r2SCAN gives the radium strontium palladium fluoride RaSrPdF₆ [Aea2] a Ra-site V_zz of -9.29 ×10²¹ V/m², an EFG asymmetry parameter η at the Ra site of 0.59, a Sr-site V_zz of 4.70 ×10²¹ V/m², an EFG asymmetry parameter η at the Sr site of 0.13, an unsigned quadrupole coupling constant (QCC) of Sr of 34.6 MHz and a highest zero-field quadrupole resonance frequency of the Sr nuclei of 5.76 MHz.
r2SCAN gives D023 zirconium trialuminide [I4/mmm] a Zr-site V_zz of -1.77 ×10²¹ V/m², an EFG asymmetry parameter η at the Zr site of 0.00, an unsigned quadrupole coupling constant (QCC) of Zr of 7.54 MHz and a highest zero-field quadrupole resonance frequency of the Zr nuclei of 2.26 MHz.
r2SCAN gives LaNi9Si3 [C2/m] a La-site V_zz of 3.31 ×10²¹ V/m², an EFG asymmetry parameter η at the La site of 0.80, an unsigned quadrupole coupling constant (QCC) of La of 16.5 MHz and a highest zero-field quadrupole resonance frequency of the La nuclei of 3.29 MHz.
r2SCAN gives Mg2Co3Sb [R-3m] a Mg-site V_zz of -0.83 ×10²¹ V/m², an EFG asymmetry parameter η at the Mg site of 0.00, an unsigned quadrupole coupling constant (QCC) of Mg of 4.00 MHz, a highest zero-field quadrupole resonance frequency of the Mg nuclei of 1.20 MHz, a Co-site V_zz of -2.93 ×10²¹ V/m² and an EFG asymmetry parameter η at the Co site of 0.60.
r2SCAN+rVV10 predicts that CrHf3Se8 [R-3m] has a Cr-site V_zz of -2.24 ×10²¹ V/m², an EFG asymmetry parameter η at the Cr site of 0.00, an unsigned quadrupole coupling constant (QCC) of Cr of 8.14 MHz, a highest zero-field quadrupole resonance frequency of the Cr nuclei of 4.07 MHz, a Hf-site V_zz of -5.36 ×10²¹ V/m² and an EFG asymmetry parameter η at the Hf site of 0.74.
r2SCAN+rVV10 gives the thallium silver gallium telluride TlAg₂GaTe₄ [I4̄] a Te-site V_zz of -28.6 ×10²¹ V/m² and an EFG asymmetry parameter η at the Te site of 0.73.
r2SCAN+U predicts that the magnesium manganese oxide Mg₅MnO₆ [C2/m] has a Mn-site V_zz of 0.58 ×10²¹ V/m², an EFG asymmetry parameter η at the Mn site of 0.45, an unsigned quadrupole coupling constant (QCC) of Mn of 4.63 MHz and a highest zero-field quadrupole resonance frequency of the Mn nuclei of 1.34 MHz.
r2SCAN+rVV10 gives C₂₄H₃₆N₂O₆ [P1̄] a N-site V_zz of 2.47 ×10²¹ V/m², an EFG asymmetry parameter η at the N site of 0.23, an unsigned quadrupole coupling constant (QCC) of N of 1.22 MHz and a highest zero-field quadrupole resonance frequency of the N nuclei of 0.989 MHz.
r2SCAN+U gives the strontium lead nickel oxide Sr₂PbNiO₅ [Cmc2₁] a Pb-site V_zz of -20.0 ×10²¹ V/m², an EFG asymmetry parameter η at the Pb site of 0.86, a Ni-site V_zz of 5.51 ×10²¹ V/m², an EFG asymmetry parameter η at the Ni site of 0.44, an unsigned quadrupole coupling constant (QCC) of Ni of 21.6 MHz and a highest zero-field quadrupole resonance frequency of the Ni nuclei of 11.1 MHz.
r2SCAN gives the Y-Pd-Al compound YPdAl₄ [Cmcm] an Y-site V_zz of 5.13 ×10²¹ V/m², an EFG asymmetry parameter η at the Y site of 0.08, a Pd-site V_zz of 3.58 ×10²¹ V/m², an EFG asymmetry parameter η at the Pd site of 0.50, an unsigned quadrupole coupling constant (QCC) of Pd of 57.1 MHz and a highest zero-field quadrupole resonance frequency of the Pd nuclei of 16.4 MHz.
r2SCAN gives the Sc-Rh-Pt compound Sc₈RhPt₂ [C2/m] a Rh-site V_zz of 5.37 ×10²¹ V/m² and an EFG asymmetry parameter η at the Rh site of 0.77.
r2SCAN gives the Ca-Ag-Au compound CaAg₃Au₂ [C2/m] a Ca-site V_zz of 1.40 ×10²¹ V/m², an EFG asymmetry parameter η at the Ca site of 0.13, an unsigned quadrupole coupling constant (QCC) of Ca of 1.38 MHz and a highest zero-field quadrupole resonance frequency of the Ca nuclei of 0.296 MHz.
r2SCAN+rVV10 predicts that the copper indium bromide CuInBr₄ [P4̄2c] has a Cu-site V_zz of -0.68 ×10²¹ V/m², an EFG asymmetry parameter η at the Cu site of 0.00, an unsigned quadrupole coupling constant (QCC) of Cu of 3.59 MHz, a highest zero-field quadrupole resonance frequency of the Cu nuclei of 1.80 MHz, an In-site V_zz of -0.24 ×10²¹ V/m² and an EFG asymmetry parameter η at the In site of 0.61.
r2SCAN gives CsAuI₄O₁₂ [P1̄] a Cs-site V_zz of -4.68 ×10²¹ V/m², an EFG asymmetry parameter η at the Cs site of 0.57, an unsigned quadrupole coupling constant (QCC) of Cs of 0.389 MHz and a highest zero-field quadrupole resonance frequency of the Cs nuclei of 0.080 MHz.
r2SCAN+U predicts that tavorite-type iron fluorosulfate [C2/c] has a Fe-site V_zz of 2.16 ×10²¹ V/m², an EFG asymmetry parameter η at the Fe site of 0.45, a S-site V_zz of -1.08 ×10²¹ V/m², an EFG asymmetry parameter η at the S site of 0.86, an unsigned quadrupole coupling constant (QCC) of S of 1.80 MHz and a highest zero-field quadrupole resonance frequency of the S nuclei of 1.01 MHz.
r2SCAN gives the Pd-Pt-Zn compound Pd₆PtZn [P4/mmm] a Zn-site V_zz of -0.77 ×10²¹ V/m², an EFG asymmetry parameter η at the Zn site of 0.00, an unsigned quadrupole coupling constant (QCC) of Zn of 2.28 MHz and a highest zero-field quadrupole resonance frequency of the Zn nuclei of 0.685 MHz.